Simulation summary

Within r2SCAN0, Y2Sc2AlInN6 (P2/m) is found to have a calculated band gap of 2.86 eV.
the CoCuSbAs (112̄0) surface (P3m1) (5.7 Å thick film) was studied in PBE, where its calculated band gap equals 0.00 eV.
Ni3RhCu2Al2 (Fmm2) was studied in r2SCAN, where its calculated band gap equals 0.00 eV.
Within HSE06+D3(BJ)-ATM, lithium gold oxide (LiAuO) (I4/mmm) is found to have a calculated band gap of 1.89 eV.